Simulation summary

ordered LaAs$_{0.5}$Sb$_{0.5}$, (110)-oriented slab, around 9 Å thick, {100} surface in the parent cubic setting, substitutional Y on the outermost La sites / TM / work function φ: 4.15 eV